Task: estimate the ωB97X-D3(BJ) result for the gas-phase protolysis Al(CH3CH(CH3)O)(CH3)2 + HBr → Al(CH3)2Br + CH3CH(CH3)OH.
Answer: Al–O bond distance (reacting bond, first reactant) 1.70 Å, Al–O Mayer bond order in the first reactant (reacting bond) 1.14, Hirshfeld charge of Al in the first reactant 0.61 e, length of the hydrogen–bromine bond that reacts in the second reactant 1.42 Å and Mayer bond order (MBO) of the reactive H–Br bond in the second reactant 0.99

Q: What does ωB97X-D3(BJ) give for the complex of Hf(CH₃O)₃Cl with Al(CH₃O)Cl₂ formed when Hf(CH₃O)₄ and AlCl₃ exchange ligands in the gas phase (2S+1 = 1)?
A: The d(Al–O) for the bond formed by the reaction is 1.78 Å and the Al-O MBO (bond formed on reaction) is 0.76.